Calculated properties

Compound	System	Method	Remark	Result
free-standing (101) slab of tetragonal (P42/nmc) Hf0.5Zr0.5O2 with 6 cation layers	indexed on a 3.6 × 3.6 × 5.2 Å cell, Hf and Zr in alternate planes, bare, doped with 2 Ga for Hf and 1 O vacancy per 45 Å² cell, dopants in the middle layers	r2SCAN on r2SCAN+rVV10 geometries	not checked against measurements; the doped film is only metastable	solution energy (taking up β-Ga2O3 and giving off monoclinic HfO2) 0.852 eV per Ga; magnitude of the change on doping in the vacuum-level step 0.08 eV
freestanding ZrO2 membrane with (-111) faces and 6 cation layers, derived from the monoclinic P21/c polymorph	bare, doped with 2 Ga for Zr and 1 O vacancy per 44 Å² cell, dopants in the second cation layer	PBEsol on r2SCAN+rVV10 geometries	not checked against measurements	solution energy (taking up β-Ga2O3 and giving off monoclinic ZrO2) 0.960 eV per Ga; change on doping in the vacuum-level step (face near the dopants minus far face) 0.11 eV